Calculated properties

hexagonal La<sub>2</sub>O<sub>3</sub>, uniaxial strain ε = +2% along [11-20] | DFT-PBEsol | lowest Γ-point phonon frequency excluding acoustic modes (imaginary reported as negative): 103.5 cm^-1